Within r2SCAN, delafossite LaCuO₂ is found to have a formation energy of -2.51 eV atom⁻¹.

Within r2SCAN, Li₅Nb₃O₆F₂ (Cm) (non-spin-polarized) is found to have a formation energy of -2.66 eV atom⁻¹.

MnSeO3 (P21/c) was studied in r2SCAN+U, where its formation energy equals -1.45 eV atom⁻¹. In the lab, MnSeO3 (amorphous) shows a formation enthalpy of -165.9 kcal/mol (298 K, solution calorimetry).

Within r2SCANh, Tl₃SbS₃ (R3m) is found to have a formation energy of -0.44 eV atom⁻¹.

Within PBE, YInF₆ (Imma) is found to have a formation energy of -3.29 eV atom⁻¹.

La₄Ga₉Ge (Amm2) was studied in r2SCAN, where its formation energy equals -0.76 eV atom⁻¹.

NaReGe₄ (I4/mcm) was studied in r2SCAN, where its formation energy equals 0.07 eV atom⁻¹.

Within r2SCAN, CrNi₃B₄ (Pm) is found to have a formation energy of -0.28 eV atom⁻¹.

Within r2SCAN+U+rVV10, Mg₄NiO₄(OH)₂ (P-3m1) is found to have a formation energy of -2.32 eV atom⁻¹.

Within r2SCAN, CuNiMnO₄ (Imma) is found to have a formation energy of -1.43 eV atom⁻¹.

Within r2SCAN, NaAlO₂ (P6₃/mmc) is found to have a formation energy of -2.77 eV atom⁻¹. Experimentally, NaAlO2 (Pna21) has a formation enthalpy of -273 kcal/mol (298 K).

Bi₂GaAlO₆ (Cm) was studied in r2SCAN+rVV10, where its formation energy equals -2.03 eV atom⁻¹.